Calculated properties

When amorphous As19Te81 is calculated with r2SCAN with HSE06's shift (remark: a learned potential made the glass), the refractive index n at λ = 1550 nm is 4.679. We ran r2SCAN with HSE06's shift on Ge39As29Te32 glass (remark: a learned potential made the glass) and found that its refractive index n at λ = 1550 nm is 4.717. We ran r2SCAN with HSE06's shift on Ge23Ga5Se72 glass (remark: a learned potential made the glass) and found that its refractive index n at λ = 1550 nm is 2.429. When amorphous Ge38Sb15Te47 is calculated with r2SCAN with HSE06's shift (remark: a learned potential made the glass), the refractive index n at λ = 1550 nm is 5.039. When amorphous Ge43As9Te25Se23 is calculated with r2SCAN with HSE06's shift (remark: a learned potential made the glass), the refractive index n at λ = 1550 nm is 4.204. When Sb6Te69S25 glass is calculated with r2SCAN with HSE06's shift (remark: a learned potential made the glass), the refractive index n at λ = 1550 nm is 4.373. When Ge16Sb13Te42Se29 glass is calculated with r2SCAN with HSE06's shift (remark: a learned potential made the glass), the refractive index n at λ = 1550 nm is 3.608. When Ge15Sb10Te75 glass is calculated with r2SCAN with HSE06's shift (remark: a learned potential made the glass), the refractive index n at λ = 1550 nm is 4.806. When Sb47Te53 glass is calculated with r2SCAN with HSE06's shift (remark: a learned potential made the glass), the refractive index n at λ = 1550 nm is 5.227.